Computed values

Crystal; System; Method; Remark; Result
CH3 adsorbed on the Mo(110) surface precovered with 6.2 × 10^14 I atoms/cm²; 1.12 nm² cell; RPBE//rev-vdW-DF2; the same calculation in rev-vdW-DF2 missed its lab check on clean surfaces; "adsorption energy ΔE_ads (exothermic negative) -1.17 eV; adsorption energy penalty vs. the clean surface (positive = weaker binding) 0.87 eV"
Ru(tmm)(CO)3 adsorbed on Al-terminated RuAl(100) precovered with 14.9 Al per nm²; 1.61 nm² cell, tmm: trimethylenemethane; rev-vdW-DF2; "this method missed its lab check on clean surfaces; the surface itself rearranges; an adsorbed state may be short-lived; the layer is metastable"; adsorption energy ΔE_ads (exothermic negative) -2.29 eV
NH3 adsorbed on Ru(10-15) with a precoverage of 8.9 NH nm⁻²; 1.35 nm² cell; rev-vdW-DF2; this method missed its lab check on clean surfaces; "adsorption energy ΔE_ads (exothermic negative) -0.88 eV; adsorption energy penalty vs. the clean surface (positive = weaker binding) 0.46 eV"
Si(OEt)4 adsorbed on GaN(0001), with NH2 on three in four of the top Ga atoms and NH3 on the rest; coverage 0.95 per nm², intact; rev-vdW-DF2//r2SCAN+rVV10; "not checked against measurements; the slab has an unscreened polarization field"; adsorbate binding energy Eb (more negative = stronger binding) -0.74 eV